Calculated properties

bare Ru(0001), reaction HfCp2Me2 → C12H15Hf* + H* (by C-H scission; HfCp2Me2 = bis(cyclopentadienyl)dimethylhafnium) at a full inhibitor layer of (dimethylamino)trimethylsilane (bound by SiMe3(NMe2) → SiC5H14N* + ½ H2; 1.9 per nm²), less one molecule per cell,, 1.57 nm² cell, gas at 10 Pa; transition-state theory on optB88-vdW//r2SCAN+rVV10 (remark: not checked against measurements; an unconfirmed saddle; no path to this product was searched; the inhibitors move aside, over an unknown barrier; with estimated vibrations); log10 of the net rate per site in s⁻¹, ignoring competing reactions (150 °C) 4.1; log10 of the net rate per site in s⁻¹, ignoring competing reactions (250 °C) 4.1; log10 of the net rate per site in s⁻¹, ignoring competing reactions (350 °C) 4.1
OH-terminated a-Ta₂O₅ (4.7 groups/nm²) following O–H* + Mo[NC(CH3)3]2[N(CH3)2]2(g) → O–Mo[NC(CH3)3]2[N(CH3)2]* + HN(CH3)2(g), reaction Mo(NtBu)2(NMe2)* + H2 → MoH(NtBu)(NHtBu)(NMe2)*, 1.27 nm² cell, gas at 10 Pa; transition-state theory on r2SCAN+rVV10 (remark: not checked against measurements; one patch of a glass that a learned potential made; the product can fall back, so it assumes a further step that takes 1 s; the reference surface relaxed to a lower form; the slab has a lower form; with estimated vibrations); log10 of the net rate per site in s⁻¹, ignoring competing reactions (150 °C) -14.5; log10 of the net rate per site in s⁻¹, ignoring competing reactions (250 °C) -11.5; log10 of the net rate per site in s⁻¹, ignoring competing reactions (350 °C) -11.3; log10 of the net rate per site in s⁻¹, ignoring competing reactions (450 °C) -11.4
a-SiO₂ with an OH site density of 4.1 sites/nm², reaction O-H* + Ir(MeCp)(chd) → O-Ir(chd)* + MeCpH (Ir(MeCp)(chd) = (1,3-cyclohexadiene)(methylcyclopentadienyl)iridium) at a full inhibitor layer of (dimethylamino)trimethylsilane (bound by SiMe3(NMe2) + H* → SiC3H9* + C2H7N; 2.8 per nm²), 1.45 nm² cell, gas at 10 Pa; transition-state theory on ωB97M-V//r2SCAN+rVV10 (remark: not checked against measurements; from a constrained structure, not a true saddle; one patch of a glass that a learned potential made; the final products' energy is unknown; the slab has a lower form; with estimated vibrations); log10 of the net rate per site in s⁻¹, ignoring competing reactions (150 °C) -39.6; log10 of the net rate per site in s⁻¹, ignoring competing reactions (250 °C) -32.2; log10 of the net rate per site in s⁻¹, ignoring competing reactions (350 °C) -27.2
amorphous MoO3 with 4.1 OH per nm² (a model of molybdenum's native oxide), carrying the product of O-H* + Ru(EtCp)(NC4H4) → O-Ru(EtCp)* + pyrrole, reaction Ru(EtCp)* + H2 → RuH* + EtCpH, 1.46 nm² cell, gas at 10 Pa; transition-state theory on optB88-vdW//r2SCAN+rVV10 (remark: not checked against measurements; from a constrained structure, not a true saddle; its electronic state is in doubt; one patch of a glass that a learned potential made; the precursor's own reaction is doubtful; with estimated vibrations); log10 of the net rate per site in s⁻¹, ignoring competing reactions (150 °C) -21.9; log10 of the net rate per site in s⁻¹, ignoring competing reactions (250 °C) -16.1; log10 of the net rate per site in s⁻¹, ignoring competing reactions (350 °C) -12.3; log10 of the net rate per site in s⁻¹, ignoring competing reactions (450 °C) -9.5
bare (110) face of tungsten, reaction Ru(tmm)(CO)3 → Ru(tmm)(CO)2* + CO* (Ru(tmm)(CO)3 = tricarbonyl(trimethylenemethane)ruthenium) at a full inhibitor layer of butanal (bound by butanal → C4H7O* + ½ H2; 4.0 per nm²), less one molecule per cell,, 1.48 nm² cell, gas at 10 Pa; transition-state theory on rev-vdW-DF2//r2SCAN+rVV10 (remark: not checked against measurements; from a constrained structure, not a true saddle; the inhibitors move aside, over an unknown barrier; the rate leaves out the wait in a deeper state, so may be far too fast; the top may be a constrained point on the way into the layer; the top may be too high; with estimated vibrations); log10 of the net rate per site in s⁻¹, ignoring competing reactions (150 °C) -7.0; log10 of the net rate per site in s⁻¹, ignoring competing reactions (250 °C) -6.3; log10 of the net rate per site in s⁻¹, ignoring competing reactions (350 °C) -5.7
clean TiN(100) surface, reaction Mo(CO)6 → Mo(CO)5* + CO* at a full inhibitor layer of ethanethiol (bound by EtSH → C2H5S* + ½ H2; 5.0 per nm²), 1.78 nm² cell, gas at 10 Pa; transition-state theory on optB88-vdW//r2SCAN+rVV10 (remark: not checked against measurements; its electronic state is in doubt; the product can fall back, so it assumes a further step that takes 1 s; with estimated vibrations); log10 of the net rate per site in s⁻¹, ignoring competing reactions (150 °C) -22.1; log10 of the net rate per site in s⁻¹, ignoring competing reactions (250 °C) -20.1; log10 of the net rate per site in s⁻¹, ignoring competing reactions (350 °C) -19.3
bare (111) face of copper, reaction Ru(tmm)(CO)3 → Ru(tmm)(CO)2* + CO* (Ru(tmm)(CO)3 = tricarbonyl(trimethylenemethane)ruthenium) at a full inhibitor layer of pivalic acid (bound by tBuCOOH → C5H9O2* + ½ H2; 3.4 per nm²), less one molecule per cell,, 1.48 nm² cell, gas at 10 Pa; transition-state theory on r2SCAN+rVV10 (remark: not checked against measurements; an unconfirmed saddle; the inhibitors move aside, over an unknown barrier; the product can fall back, so it assumes a further step that takes 1 s; with estimated vibrations); log10 of the net rate per site in s⁻¹, ignoring competing reactions (150 °C) 1.5
a-HfO₂ with an OH site density of 6.7 sites/nm², reaction O-H* + InMe3 → O-InMe2* + CH4 (InMe3 = trimethylindium) at a full inhibitor layer of (dimethylamino)trimethylsilane (bound by SiMe3(NMe2) + H* → SiC3H9* + C2H7N; 2.5 per nm²), less one molecule per cell,, 1.19 nm² cell, gas at 10 Pa; transition-state theory on HSE06-D3(BJ)//r2SCAN+rVV10 (remark: not checked against measurements; one patch of a glass that a learned potential made; with estimated vibrations); log10 of the net rate per site in s⁻¹, ignoring competing reactions (150 °C) 1.6; log10 of the net rate per site in s⁻¹, ignoring competing reactions (250 °C) 1.2; log10 of the net rate per site in s⁻¹, ignoring competing reactions (350 °C) 0.6
wurtzite CoO(0001) with 5.7 bridging OH per nm² (a model of cobalt's native oxide), reaction O-H* + Ru(EtCp)2 → O-Ru(EtCp)* + EtCpH (Ru(EtCp)2 = bis(ethylcyclopentadienyl)ruthenium) at a full inhibitor layer of (dimethylamino)trimethylsilane (bound by SiMe3(NMe2) + H* → SiC3H9* + C2H7N; 2.8 per nm²), less one molecule per cell,, 1.40 nm² cell, gas at 10 Pa; transition-state theory on rev-vdW-DF2//r2SCAN+rVV10 (remark: not checked against measurements; this method nearly closes the oxide's gap; with estimated vibrations); log10 of the net rate per site in s⁻¹, ignoring competing reactions (150 °C) -22.3; log10 of the net rate per site in s⁻¹, ignoring competing reactions (250 °C) -18.3; log10 of the net rate per site in s⁻¹, ignoring competing reactions (350 °C) -15.5
disordered RuO2 layer on Ru(0001), with 3.8 OH per nm² (a model of ruthenium's native oxide), reaction hexyne → C6H10* (in which its C bonds to the surface's O; hexyne = 3-hexyne), 1.57 nm² cell, gas at 10 Pa; transition-state theory on optB88-vdW//r2SCAN+rVV10 (remark: r2SCAN+rVV10 missed its lab check on sticking probabilities; its electronic state is in doubt; one patch of a glass that a learned potential made; with estimated vibrations); log10 of the net rate per site in s⁻¹, ignoring competing reactions (150 °C) 2.6; log10 of the net rate per site in s⁻¹, ignoring competing reactions (250 °C) 2.0; log10 of the net rate per site in s⁻¹, ignoring competing reactions (350 °C) 1.5; log10 of the net rate per site in s⁻¹, ignoring competing reactions (450 °C) 1.3
H-terminated Si₀.₅Ge₀.₅(100)-(2×1) (one H per dimer atom), reaction Si-H* + MoO2Cl2 → Si-(MoO2Cl2·H)*, 1.22 nm² cell, gas at 10 Pa; transition-state theory on rev-vdW-DF2//r2SCAN+rVV10 (remark: this method missed its lab check on sticking probabilities; one random arrangement of the alloy; the product can fall back, so it assumes a further step that takes 1 s; with estimated vibrations); log10 of the net rate per site in s⁻¹, ignoring competing reactions (150 °C) -7.4; log10 of the net rate per site in s⁻¹, ignoring competing reactions (250 °C) -8.6; log10 of the net rate per site in s⁻¹, ignoring competing reactions (350 °C) -9.3; log10 of the net rate per site in s⁻¹, ignoring competing reactions (450 °C) -9.9
amorphous Si₃N₄ with surface densities of 4.3 NH₂ and 4.3 NH per nm², reaction N-H* + HfCl4 → N-HfCl3* + HCl at a full inhibitor layer of phenol (bound by phenol → C6H5O* + H*; 1.7 per nm²), less one molecule per cell,, 1.16 nm² cell, gas at 10 Pa; transition-state theory on optB88-vdW//r2SCAN+rVV10 (remark: not checked against measurements; its edge-sharing tetrahedra may be unusually reactive; one patch of a glass that a learned potential made; the slab has a lower form; with estimated vibrations); log10 of the net rate per site in s⁻¹, ignoring competing reactions (150 °C) 2.9; log10 of the net rate per site in s⁻¹, ignoring competing reactions (250 °C) 4.1; log10 of the net rate per site in s⁻¹, ignoring competing reactions (350 °C) 4.1